formula; symmetry; case; functional; remark; electron effective mass m* [m0]
monoclinic In2GeSiO7; No. 8; -0.75% uniaxial strain along [100]; PBE+D3(BJ); -; 0.30
SiPSe3; P21/c; -; DFT-PBEsol; doubtful; 0.96
LuYO3; P3m1; -; DFT-PBE; -; 0.80
rhombohedral In2AlGaO6; No. 146; -; RPBE; -; 0.22
monoclinic ordered In0.75Al0.25N; No. 6; +1.5% biaxial strain in the (100) plane, other dimensions held; PBE+D3; -; 0.07
Mo4S7Se; P3m1; -; PBE+D3(BJ); -; 0.65
hexagonal ordered In0.5Ga0.5S; No. 186; -; PBE+D3(BJ); -; 0.17
trigonal zinc silicon nitride; No. 156; -; revPBE; -; 0.21